When 1L Al2SeTe2 (α-In2Se3 prototype, bottom→top Se-Al-Te-Al-Te) (the polar form is the one with its fourfold metal below, in a form with sixfold metals and the middle anion off-centre, on its own relaxed lattice) is calculated with r2SCAN+rVV10 (remark: not checked against measurements), the ΔE_tot w.r.t. the polar polymorph is 85.23 meV per 5-atom cell.
When α-In2Se3-type GaInSeTe2 monolayer, atomic planes Te/Ga/Se/In/Te from bottom to top (reversed form (fourfold metal on top), relaxed cell, vs. polar form with fourfold metal at bottom) is calculated with PBEsol (remark: not checked against measurements; the gap closes away from the polar form, so it's sensitive to the k-mesh), the ΔE_tot w.r.t. the polar polymorph is 432.64 meV per 5-atom cell.
When an α-In2Se3-type monolayer of AlInSe3 (Se-Al-Se-In-Se from the bottom) (the polar form is the one with its fourfold metal below, in the reversed form with its fourfold metal above, on the polar form's lattice) is calculated with r2SCAN+rVV10 (remark: not checked against measurements), the ΔE_tot w.r.t. the polar polymorph is 193.90 meV per 5-atom cell and the out-of-plane electrostatic potential difference Δφ, vacuum above minus below is 1.553 V.
We ran r2SCAN on an α-In2Se3-structured Ga2Te3 single layer (in a form with both metals fourfold, on its own relaxed lattice) (remark: not checked against measurements; the gap closes away from the polar form, so it's sensitive to the k-mesh; the polar form is unstable) and found that its ΔE_tot w.r.t. the polar polymorph is -146.24 meV per 5-atom cell.
When an α-In2Se3-structured Ga2S3 single layer (at +2% biaxial strain, in a form with both metals fourfold, on the polar form's lattice) is calculated with r2SCAN (remark: not checked against measurements), the ΔE_tot w.r.t. the polar polymorph is 32.25 meV per 5-atom cell.
When α-In2Se3-type GaInSe2Te monolayer, atomic planes Se/Ga/Te/In/Se from bottom to top (reversed form (fourfold metal above) on the polar form's lattice, polar form being the one with its fourfold metal below) is calculated with r2SCAN (remark: not checked against measurements; the gap closes away from the polar form, so it's sensitive to the k-mesh), the ΔE_tot w.r.t. the polar polymorph is 296.40 meV per 5-atom cell.
When monolayer α-In2Se3-type GaInSe3 whose planes run Se, Ga, Se, In, Se from the bottom (reversed form (fourfold metal on top), relaxed cell, vs. polar form with fourfold metal at bottom) is calculated with r2SCAN+rVV10 (remark: not checked against measurements), the ΔE_tot w.r.t. the polar polymorph is 451.68 meV per 5-atom cell.
We ran r2SCAN+rVV10 on α-In2Se3-type AlInSeTe2 monolayer, atomic planes Te/Al/Se/In/Te from bottom to top (relative to polar (tetrahedral site at bottom), AbCaB stacking with both metal sites octahedral and the middle anion centred, own lattice) (remark: not checked against measurements) and found that its ΔE_tot w.r.t. the polar polymorph is 531.07 meV per 5-atom cell.
We ran r2SCAN on an α-In2Se3-type monolayer of In2S2Se (S-In-Se-In-S from the bottom) (in a form with sixfold metals and the middle anion centred (AbCaB), on its own relaxed lattice) (remark: not checked against measurements) and found that its ΔE_tot w.r.t. the polar polymorph is -15.40 meV per 5-atom cell.
When α-In2Se3-type AlGaSeTe2 monolayer, atomic planes Te/Al/Se/Ga/Te from bottom to top (centred-middle-anion AbCaB stacking, both metals sixfold, clamped to the polar lattice, referenced to the polar form with its fourfold metal below) is calculated with r2SCAN (remark: not checked against measurements; the gap closes away from the polar form, so it's sensitive to the k-mesh; the polar form is unstable), the ΔE_tot w.r.t. the polar polymorph is 592.91 meV per 5-atom cell.
We ran LDA on monolayer α-In2Se3-type GaInS3 whose planes run S, Ga, S, In, S from the bottom (centred-middle-anion AbCaB stacking, both metals sixfold, clamped to the polar lattice, referenced to the polar form with its fourfold metal below) (remark: not checked against measurements) and found that its ΔE_tot w.r.t. the polar polymorph is 404.34 meV per 5-atom cell.
When an α-In2Se3-structured Al2Se3 single layer (in a form that is polar, but stacked as AbBaC, on the polar form's lattice) is calculated with r2SCAN (remark: not checked against measurements), the ΔE_tot w.r.t. the polar polymorph is 0.03 meV per 5-atom cell.